Calculated properties

When HfTaMn [I4mm] is calculated with r2SCAN meta-GGA, the ε″ (interband, 0.5 eV) is 53, the ε″ (interband, 0.75 eV) is 34, the ε″ (interband, 1 eV) is 16, the ε″ (interband, 1.25 eV) is 15, the ε″ (interband, 1.5 eV) is 21 and the ε″ (interband, 2 eV) is 27.